DFT results

Task: estimate the r2SCAN result for bulk diffusion of Cl in fcc Ag (remark: this method missed its lab check).
Answer: relative energy of substitutional Cl, referenced to the most stable Cl state there 0.00 eV, ΔE(Cl_Ag–V_Ag) vs. the lowest-energy Cl configuration there 0.43 eV and energy penalty for Cl as an interstitial or interstitialcy relative to its most stable state there 2.04 eV